DFT results

| crystal | space group | functional | volume [Å³/atom] |
|---|---|---|---|
| LiNbO3-type FeGaO3 | R3c | r2SCAN+U+rVV10 | 9.8 |